{"compound": "Nb4ZnAlC2", "space_group": "P-6m2, hexagonal", "system": "W substituting for Nb (site 1 of 2), substitution level 1/16", "method": "r²SCAN+SOC", "substitution energy E_sub [eV]": 1.2}
{"compound": "CaNi6As4", "space_group": "P-6m2, hexagonal", "system": "Zn substituting for Ni (11-fold site), substitution level 1/18", "method": "AM05", "remark": "doubtful: it includes the strain energy of another functional's geometry", "substitution energy E_sub [eV]": 0.8}
{"compound": "Y6Te3Se2", "space_group": "C2/m, monoclinic", "system": "S substituting for Se, substitution level 1/6", "method": "HSE06 hybrid DFT", "substitution energy E_sub [eV]": -0.4}
{"compound": "In4Se3S", "space_group": "P63mc", "system": "Bi substituting for Se (site 3 of 3), 1 in 18", "method": "r²SCAN+D3(BJ)", "substitution energy E_sub [eV]": 2.4}
{"compound": "geikielite (MgTiO3)", "system": "Ru substituting for Mg, substitution level 1/8", "method": "MS1", "remark": "doubtful: it includes the strain energy of another functional's geometry", "substitution energy E_sub [eV]": 5.3}
{"compound": "In4Al2NP5", "space_group": "Pm", "system": "Cd substituting for Al (site 2 of 2), 1 in 4", "method": "OFR2", "remark": "doubtful: it includes the strain energy of another functional's geometry", "substitution energy E_sub [eV]": 1.8}
{"compound": "ordered La4Ge2.5Sn0.5", "space_group": "I-4, tetragonal", "system": "Si substituting for Ge (site 1 of 2), substitution level 1/10", "method": "SevenNet-0 (machine-learned potential)", "substitution energy E_sub [eV]": 0.4}
{"compound": "Ba3RuFe2O9", "space_group": "P-3m1, trigonal", "system": "Re substituting for Fe, substitution level 1/4", "method": "r²SCAN+rVV10", "substitution energy E_sub [eV]": -2.3}
{"compound": "TaWGeSi3", "space_group": "P4mm, tetragonal", "system": "Zr substituting for W, substitution level 1/4", "method": "DFT (PBEsol)", "substitution energy E_sub [eV]": -0.4}
{"compound": "Pt2Si", "space_group": "I4/mmm", "system": "Sn substituting for Pt, 1 in 16", "method": "MS0", "remark": "doubtful", "substitution energy E_sub [eV]": 3.3}
{"compound": "Cs2ZrBr5I", "space_group": "I4mm, tetragonal", "system": "Rb substituting for Cs, substitution level 1/8", "method": "DFT (PBEsol)", "substitution energy E_sub [eV]": 0.3}
{"compound": "ringwoodite (Mg2SiO4)", "system": "Mo substituting for Mg, substitution level 1/16", "method": "SCAN", "remark": "doubtful: it includes the strain energy of another functional's geometry", "substitution energy E_sub [eV]": 5.3}